Compound	Space group	Case	Theory	Remark	Result
rhombohedral WLu6O12	R-3, no. 148	-	DFT-r2SCAN	-	formation energy per atom -3.60 eV atom⁻¹
monoclinic In2AuAg3La2Mg2	C2, no. 5	constrained to the Mg2La2Ag3AuAl2 lattice	SevenNet-0 (machine-learned potential)	-	softest optical mode frequency at q = 0 (negative if unstable) 21.89 cm^-1
tetragonal PdTa	P4/nmm, no. 129	-	PET-OMAD-S (machine-learned potential)	without LO-TO splitting	maximum zone-center phonon frequency (no LO-TO splitting) 194 cm^-1
tetragonal Nb3Ta4	I4/mmm, no. 139	-	DFT-PBEsol	-	formation energy per atom 0.00 eV atom⁻¹
orthorhombic PdRb2S2	Immm, no. 71	-0.5% strain applied along the [100] axis	DFT-r2SCAN	-	static dielectric constant ε0 8.4
Mn2OsSi	F-43m	-	DFT (LDA)	not the ground state; doubtful	calculated Eg 0.00 eV
rhombohedral Ag2MgBa	R-3m, no. 166	-	AM05	without LO-TO splitting	maximum zone-center phonon frequency (no LO-TO splitting) 250 cm^-1
trigonal Co2CaAs2	P-3m1, no. 164	-	DFT-PBEsol	-	mean density of states in a window of roughly ±0.2 eV centred on EF 0.803 states/eV per atom
MgCdTe2	P-4m2	+1.2% biaxial strain in the (001) plane	DFT (LDA)	-	calculated Eg 1.19 eV
orthorhombic Rb2H4SeSI2	Pmm2, no. 25	-	DFT-r2SCAN	-	me* 0.41 mₑ
tetragonal ZnMoNb2	P4/mmm, no. 123	-	DFT-r2SCAN	-	mean density of states in a window of roughly ±0.2 eV centred on EF 0.460 states/eV per atom
rhombohedral Ti2WTaC4	R3m, no. 160	-	r²SCAN+SOC	-	calculated Eg 0.00 eV
hexagonal Ti2NSb	P6_3/mmc, no. 194	-	MS2	-	mean density of states in a window of roughly ±0.2 eV centred on EF 0.505 states/eV per atom
hexagonal CuPtLa2P2	P-6m2, no. 187	-	SevenNet-l3i5 (machine-learned potential)	-	incompressibility 97 GPa
Cu2HfP2	P-3m1	at 8 GPa	DFT-r2SCAN	-	volume per atom 14.4 Å^3/atom
tetragonal PTO	-	-3.6% strain applied along the [100] axis	MS-B86bl	-	E_strained − E_unstrained 6.687 meV atom⁻¹; uniaxial tensile stress (negative in compression) -4.269 GPa